DFT results

With DFT-r2SCAN, we obtain for TiTaWRu (space group P4mm) an imaginary part of the interband dielectric function at 0.5 eV of 45, an imaginary part of the interband dielectric function at 0.75 eV of 36, an imaginary part of the interband dielectric function at 1 eV of 31, an imaginary part of the interband dielectric function at 1.25 eV of 30, an imaginary part of the interband dielectric function at 1.5 eV of 32 and an imaginary part of the interband dielectric function at 2 eV of 28.

Calculations on C14H20CoN8O8 (space group P-1) with r2SCAN+rVV10 yield an average net Bader charge per Co atom of 1.42 e, an average net Bader charge per C atom of 0.44 e, an average net Bader charge per O atom of -1.27 e, an average net Bader charge per N atom of -0.53 e and an average net Bader charge per H atom of 0.34 e.